DFT results

Q: What does r2SCAN give for an In atom (bonded to 4 O; to 5 O without the defect; 2.54 Å from the defect) at interstitial H (charge -1; as a hydroxyl; nearest metals Zn at 2.4 Å, Ga at 2.5 Å, In at 2.5 Å, In at 2.8 Å and Ga at 3.2 Å) in a-InGaZnO4 at a low density of 5.53 g/cm³ (remark: not checked against measurements; a learned potential made the glass; metals trap two of the electrons, and in HSE06 such forms are almost never as stable as charge +1; includes a lasting rearrangement of the glass; without the cell's charged background, about 0.2 eV higher per unit of positive charge; with the core hole its sign may differ)?
A: The initial-state ΔBE(In 1s) vs. the In mean in the defect-free film is 0.30 eV and the initial-state In 1s core-level binding energy shift relative to the same atom in the defect-free structure is 0.17 eV.